| crystal | space group | system | theory | remark | isotropic HFCC of ²⁹Si [MHz] | anisotropic part b of the silicon-29 hyperfine interaction (where A∥ = a + 2b) [MHz] |
|---|---|---|---|---|---|---|
| diamond cubic Si | Fd-3m | Ge on Si's site next to interstitial C, charge -1, spin 1/2, about Cs symmetry, nucleus: Si with 4 Si at 2.37 to 2.44 Å, 3.37 Å from the atom with the most spin | PBEsol on HSE06 geometries | the isotropic part lacks core polarization | -46.4 | 1.05 |
| 4H-SiC | P63mc | Si on C's site next to interstitial H, 4H polytype, charge 0, spin 1/2, on the hexagonal site of C, about Cs symmetry, nucleus: Si with 4 C at 1.87 to 1.89 Å, 6.48 Å from the atom with the most spin | DFT-HSE06 | this charge is never the stable one; the isotropic part lacks core polarization | -19.2 | -1.50 |
| α-quartz SiO2 | P3221 | Mg on Si's site next to N on O's site, charge 0, spin 1/2, about C1 symmetry, nucleus: Si with 3 O at 1.59 to 1.62 Å and 1 N at 1.79 Å, 1.79 Å from the atom with the most spin | PBEsol on HSE06 geometries | the isotropic part lacks core polarization | 28.5 | -1.42 |
| β-Si<sub>3</sub>N<sub>4</sub> | - | Si antisite on the N site next to a N-site vacancy, charge -1, spin 1/2, on the N site with 3 Si at a mean 1.74 Å and the N site with 3 Si at a mean 1.74 Å, about C1 symmetry, nucleus: Si with 3 Si at 2.17 to 2.21 Å, part of the defect, 2.54 Å from the atom with the most spin | DD-PBE0 on HSE06 geometries | this charge is never the stable one; the isotropic part lacks core polarization | -158 | 6.02 |